First-principles data

Crystal; Space group; System; Functional; Lowest Γ-point phonon frequency excluding acoustic modes (imaginary reported as negative) [cm-1]
Ba4BiAsO8; Cmmm; +1.5% uniaxial strain along [100]; HSE06; -41.16